Computed values

compound	space group	system	theory	remark	a_iso(⁹¹Zr) [MHz]
ordered Hf0.5Zr0.5O2	No. 7	Al-C pair (AlHf–CO), polar orthorhombic phase, Hf and Zr in alternate (001) planes, charge 0, spin 1/2, on the O site with 2 Hf and 1 Zr at a mean 2.11 Å, about C1 symmetry, nucleus: Zr with 7 O at 2.03 to 2.78 Å and 1 C at 2.31 Å, 2.31 Å from the atom with the most spin	PBEsol on HSE06 geometries	the isotropic part is numerically unsure by about 3 MHz; the isotropic part lacks core polarization	11.0
ZrSiO4	No. 141	P-vacancy pair (PSi–VSi), charge 0, spin 1/2, about Cs symmetry, nucleus: Zr with 8 O at 2.11 to 2.27 Å, 4.83 Å from the atom with the most spin	DD-PBE0 on HSE06 geometries	the isotropic part is numerically unsure by about 3 MHz; the isotropic part lacks core polarization	0.43
monoclinic ZrO2	No. 14	Sr-for-Zr substitution (SrZr), charge -1, spin 1/2, about C1 symmetry, nucleus: Zr with 7 O at 1.98 to 2.34 Å, 2.11 Å from the atom with the most spin	DD-PBE0 on HSE06 geometries	this charge is never the stable one; the isotropic part is numerically unsure by about 3 MHz; the isotropic part lacks core polarization	13.1